NiPd3Pt4Sn4 in Cm; r2SCAN; mean distance from Pd to its 11 nearest neighbours: 2.911 Å; mean distance from Ni to its 11 nearest neighbours: 2.883 Å
NiPdPt6Ge4 in Pm; r2SCAN; mean distance from Pd to its 11 nearest neighbours: 2.822 Å; mean distance from Ni to its 11 nearest neighbours: 2.788 Å